DFT results

Compound & Symmetry & System & Functional & Remark & Result & experiment \\
\hline
GaAl2 & I4/mmm & - & SCAN & doubtful: the k-mesh, or the interpolation on it, may be too coarse & density of states within about 0.2 eV of the Fermi level 0.331 states/eV per atom; mean Fermi velocity 13.79 10⁵ m/s & - \\
WMoSe2Te2 & P3m1 & -2.4% uniaxial strain along [1-100], other dimensions held & HSE & - & theoretical band gap 0.8 eV & - \\
GaTaC2 & P63mc & - & GGA-PBE & - & formation energy 0.3 eV/atom & - \\
WSeTe & P6_3mc & -1% uniaxial strain along [11-20] & PBE+D3(BJ) & without LO-TO splitting & highest zone-center phonon 281 cm-1 & - \\
Ga6AlSb7 & Imm2 & - & LAK & - & electron effective mass 0.02 m_e & - \\
IrPd2NiGe2 & P-4m2 & +1.6% uniaxial strain along [001] & GGA-PBEsol & - & density of states within about 0.2 eV of the Fermi level 0.387 states/eV per atom & - \\
ScBN2 & R3m & - & GGA-PBEsol & doubtful: the cell is unstable against strain in DFT & elastic constant C11 122.5 GPa; elastic constant C12 217.7 GPa; elastic constant C13 124.9 GPa; elastic constant C33 522.5 GPa; elastic constant C44 -192.5 GPa & - \\
GaScN2 & P-4m2 & - & GGA-PBEsol & - & static dielectric constant 12 & - \\
CuPt-ordered Ga2PAs & - & +1.5% uniaxial strain along [11-20] & HSE06@PBE & - & theoretical smallest direct gap 1.380 eV & GaP0.5As0.5 (alloy, F-43m): smallest direct gap = 2.04 eV (polycrystal, 1e+17 carriers per cm³, 300 K, electroreflectance) \\
LaRu3GeSi & P63/mmc & - & GGA-PBE & doubtful: it includes the strain energy of another functional's geometry & formation energy -0.5 eV/atom & - \\
GaIn2AlO6 & R3 & - & GGA-PBEsol & - & formation energy -2.0 eV/atom & - \\
Mn2ZrTiO6 & R3 & +0.5% uniaxial strain along [1-100] & PBE+U & - & largest spin moment on one atom 4.530 μB & - \\
Ba2TiMoO6 & P4/mmm & -2.4% uniaxial strain along [110] & GGA-PBEsol & - & density of states within about 0.2 eV of the Fermi level 0.240 states/eV per atom; energy relative to the unstrained cell 6.854 meV/atom; uniaxial stress, positive in tension -6.995 GPa & - \\
W2Se3Te & P3m1 & +2% biaxial strain in the (0001) plane & PBE+D3(BJ) & - & theoretical smallest direct gap 0.946 eV & - \\
4H-Cu & P63/mmc & - & GGA-PBEsol & without LO-TO splitting & highest zone-center phonon 265 cm-1 & - \\
Zr4Cr3N7 & C2/m & - & GGA-PBEsol & - & lattice constant a 9.681 Å; lattice constant b 4.443 Å; lattice constant c 6.978 Å; density 6.927 g/cm³; mean distance to the nearest neighbour 2.119 Å; β of the conventional cell 98.57 ° & - \\
RuNi2Cd & Fm-3m & - & GGA-PBE & - & formation energy 0.3 eV/atom & - \\
SbB2N3 & P3m1 & - & rev-vdW-DF2 & - & density of states within about 0.4 eV of the Fermi level 0.103 states/eV per atom & - \\
B2 ScAl & - & -2.4% biaxial strain in the (001) plane & PET-OMAD-S (machine-learned potential) & - & energy relative to the unstrained cell 3.744 meV/atom; mean in-plane stress, positive in tension -1.095 GPa & - \\
Ti2HfMoC4 & P2/m & - & PET-OMat-S (machine-learned potential) & - & formation energy -0.7 eV/atom & - \\
Ti3V2CN4 & R-3m & - & GFN1-xTB (tight binding) & - & lowest optical phonon at the zone centre (negative if imaginary) 103.5 cm⁻¹ & - \\
α-SnO & P4/nmm & - & optB88-vdW & - & bulk modulus 38 GPa & bulk modulus = 35 GPa \\
PbCdBr4 & - & sheet, +1% biaxial strain in its plane & WC & - & hole mass (harmonic mean over directions) 1.160 m_e & - \\
NaAlMnO4 & P6_222 & - & r²SCAN & - & largest spin moment on one atom 2.780 μB & - \\
In2GaAsSb2 & Imm2 & +3.6% biaxial strain in the (010) plane & r²SCAN & without LO-TO splitting & highest zone-center phonon 210 cm-1 & - \\
HfZr2TiN4 & Pmm2 & Pmm2 order with 46% unlike pairs & PW91 & - & density of states within about 0.4 eV of the Fermi level 0.299 states/eV per atom & - \\
K2CoZn2O4 & C2/c & - & PBE+U & - & volume 15 Å³/atom & - \\
TaVCN & R3m & - & PET-MAD-S 1.6 (machine-learned potential) & - & formation energy -0.9 eV/atom & - \\
CsH2AsO4 & P2_1/m & +1% uniaxial strain along [100], other dimensions held & GGA-PBE & - & mean distance to the nearest neighbour 1.519 Å; shortest distance from Cs to its first shell of neighbours 3.199 Å; longest distance from Cs to its first shell of neighbours 3.758 Å & - \\
Cd4Mn2S3Se3 & P3m1 & - & PET-OMat-S (machine-learned potential) & - & lowest optical phonon at the zone centre (negative if imaginary) 22.96 cm⁻¹ & - \\
c-BAs & - & - & DFT-LDA & - & lattice constant a 4.748 Å; density 5.320 g/cm³; mean distance to the nearest neighbour 2.056 Å & a = 4.777 Å (cubic, 298 K), density = 5.22 g/cm³ (zincblende, 300 K) \\
umangite (Cu3Se2) & - & - & GGA-PBEsol & - & density of states within about 0.2 eV of the Fermi level 0.827 states/eV per atom & - \\